DFT results

PdBi2 (space group I4/mmm), geometry optimized at the r²SCAN level by LAK + Boltzmann transport with a constant mean free path (remark: the same calculation in r2SCAN missed its lab check; without dispersion, so weakly bound layers or chains may lie too far apart; the lattice has imaginary phonons at 295 K in one or more functionals) => ordinary low-field Hall coefficient RH for B ∥ a at 295 K (negative for electrons) -2.30 ×10⁻¹⁰ m³/C, initial slope dρ_H/dB of the ordinary Hall resistivity at 295 K for B ∥ c (negative if electron-like) -2.93 ×10⁻¹⁰ m³/C, low-field ordinary Hall constant at 295 K, averaged over field directions (positive if hole-like) -2.51 ×10⁻¹⁰ m³/C
Ti6Si2B (space group P-62m), r2SCAN structure by r2SCAN + Boltzmann transport with a constant mean free path (remark: this method missed its lab check; so anisotropic that a polycrystal's value can lie far from the mean) => ordinary low-field Hall coefficient RH for B ∥ a at 295 K (negative for electrons) 1.88 ×10⁻¹⁰ m³/C, initial slope dρ_H/dB of the ordinary Hall resistivity at 295 K for B ∥ c (negative if electron-like) 9.76 ×10⁻¹⁰ m³/C, low-field ordinary Hall constant at 295 K, averaged over field directions (positive if hole-like) 4.50 ×10⁻¹⁰ m³/C
Hf5Ir3 (space group P6_3/mcm), geometry optimized at the r²SCAN level by LAK + Boltzmann transport with a constant mean free path (remark: the same calculation in r2SCAN missed its lab check; so anisotropic that a polycrystal's value can lie far from the mean) => ordinary low-field Hall coefficient RH for B ∥ a at 295 K (negative for electrons) -5.09 ×10⁻¹⁰ m³/C, initial slope dρ_H/dB of the ordinary Hall resistivity at 295 K for B ∥ c (negative if electron-like) -13.9 ×10⁻¹⁰ m³/C, low-field ordinary Hall constant at 295 K, averaged over field directions (positive if hole-like) -8.03 ×10⁻¹⁰ m³/C
Y5Ge4 (space group Cmce), r2SCAN structure, axes b < c < a by LAK + Boltzmann transport with a constant relaxation time (remark: the same calculation in r2SCAN missed its lab check on Hall coefficients for a constant mean free path; so anisotropic that a polycrystal's value can lie far from the mean) => ordinary low-field Hall coefficient RH for B ∥ a at 295 K (negative for electrons) 15.2 ×10⁻¹⁰ m³/C, ordinary low-field Hall coefficient RH for B ∥ b at 295 K (negative for electrons) 1.23 ×10⁻¹⁰ m³/C, initial slope dρ_H/dB of the ordinary Hall resistivity at 295 K for B ∥ c (negative if electron-like) 6.88 ×10⁻¹⁰ m³/C, low-field ordinary Hall constant at 295 K, averaged over field directions (positive if hole-like) 7.75 ×10⁻¹⁰ m³/C